ThAuH in Cmcm, (130) surface | r2SCAN | surface formation energy: 1.17 J/m^2